First-principles data

With DFT (PBEsol), we obtain for a (101)-oriented surface of Bi2O2S (I4/mmm) (film thickness 7.3 Å) a γ_surf of 0.43 J m-2.